Calculated properties

Within DFT (r2SCAN), Au3GaMn [P21/m] is found to have an electronic density of states near the Fermi level (within about 0.2 eV) of 0.283 states/eV per atom, a near-E_F spin polarization of -8.39 % and a maximum atom-resolved spin moment of 4.289 Bohr magnetons.
Within DFT (PBEsol), CsO4PRb2 [I-42m] is found to have a formation enthalpy of -2.17 eV atom⁻¹.